DFT results

SnSiO4 (space group Cmmm, No. 65) was studied in DFT (PBE), where its average volume per atom equals 10.3 Å^3/atom.